(101)-oriented α-cristobalite SiO2 with single ≡Si–OH groups at a surface concentration of 4.9 nm⁻², HfCl4 adsorbed, 1.63 nm² surface unit cell by r2SCAN+rVV10 (remark: not checked against measurements) -> energy change on adsorption of the intact molecule (negative if bound) -1.19 eV
clean (0001) surface of cobalt, trimethylaluminium adsorbed, 0.84 nm² surface unit cell by optB88-vdW//r2SCAN+rVV10 (remark: not checked against measurements; a lower, reacted state exists; the adsorbed molecule has a nearly broken bond) -> energy change on adsorption of the intact molecule (negative if bound) -1.27 eV
clean (0001) surface of ruthenium, bis(ethylcyclopentadienyl)ruthenium adsorbed on a full inhibitor layer of trimethylamine (bound by NMe3 → C3H8N* + ½ H2; 3.2 per nm²), 1.57 nm² surface unit cell by rev-vdW-DF2//r2SCAN+rVV10 (remark: not checked against measurements) -> energy change on adsorption of the intact molecule (negative if bound) -0.68 eV
clean (100) surface of TiN, chlorotrimethylsilane adsorbed, 1.16 nm² surface unit cell by rev-vdW-DF2//r2SCAN+rVV10 (remark: not checked against measurements; its electronic state is in doubt) -> energy change on adsorption of the intact molecule (negative if bound) -0.57 eV
hydroxylated monoclinic ZrO2(-111) with 4.5 bridging OH nm⁻², bis(ethylcyclopentadienyl)ruthenium adsorbed on a full inhibitor layer of butylphosphonic acid (bound by BuPO3H2 + OH* → PC4H10O3* + H2O; 4.5 per nm²), 1.33 nm² surface unit cell by rev-vdW-DF2//r2SCAN+rVV10 (remark: not checked against measurements; the reference layer relaxed to a lower form) -> energy change on adsorption of the intact molecule (negative if bound) -0.71 eV
amorphous Si3N4 with 4.3 NH2 and 4.3 NH per nm², carrying the product of Mo(cht)(CO)3 → Mo(cht)(CO)2* + CO, H2 adsorbed, 1.16 nm² cell by HSE06-D3(BJ)//r2SCAN+rVV10 (remark: not checked against measurements; one patch of a glass that a learned potential made; the slab has a lower form) -> energy change on adsorption of the intact molecule (negative if bound) -0.09 eV
bare Mo(110), MoO2Cl2 adsorbed on a full inhibitor layer of phenol (bound by phenol → C6H5O* + ½ H2; 2.6 per nm²), less one molecule per cell,, 1.54 nm² cell by r2SCAN+rVV10 (remark: not checked against measurements) -> energy change on adsorption of the intact molecule (negative if bound) -5.13 eV
amorphous TiO2 with 4.1 OH per 100 Å² of surface, bis(cyclopentadienyl)dimethylhafnium adsorbed, 1.46 nm² surface unit cell by rev-vdW-DF2//r2SCAN+rVV10 (remark: not checked against measurements; one patch of a glass that a learned potential made) -> energy change on adsorption of the intact molecule (negative if bound) -0.90 eV
amorphous Al2O3 with 7.2 OH per nm², carrying the product of Ru(dmbd)(CO)3 → Ru(dmbd)(CO)2* + CO, H2 adsorbed, 1.11 nm² cell by r2SCAN+rVV10 (remark: not checked against measurements; one patch of a glass that a learned potential made; the slab has a lower form) -> energy change on adsorption of the intact molecule (negative if bound) -0.10 eV
amorphous HfO2 with 6.7 OH per 100 Å² of surface, tetrakis(dimethylamido)hafnium adsorbed on a full inhibitor layer of (dimethylamino)trimethylsilane (bound by SiMe3(NMe2) + H* → SiC3H9* + C2H7N; 2.5 per nm²), less one molecule per cell,, 1.19 nm² surface unit cell by HSE06-D3(BJ)//r2SCAN+rVV10 (remark: not checked against measurements; one patch of a glass that a learned potential made) -> energy change on adsorption of the intact molecule (negative if bound) -1.25 eV
bare W(110), tetrakis(ethylmethylamido)hafnium adsorbed on a full inhibitor layer of trimethoxy(propyl)silane (bound by Si(nPr)(OMe)3 → SiC5H13O2* + CH2O* + ½ H2; 2.0 per nm²), less one molecule per cell,, 1.48 nm² cell by rev-vdW-DF2//r2SCAN+rVV10 (remark: not checked against measurements; the reference layer relaxed to a lower form) -> energy change on adsorption of the intact molecule (negative if bound) -1.17 eV
clean (111) surface of copper, H2 adsorbed on a full inhibitor layer of 2,2,6,6-tetramethyl-3,5-heptanedione (enol) (bound by Hthd → C11H19O2* + ½ H2; 1.3 per nm²), 1.48 nm² surface unit cell by r2SCAN+rVV10 (remark: this method missed its lab check on layers' densities and losses) -> energy change on adsorption of the intact molecule (negative if bound) -0.01 eV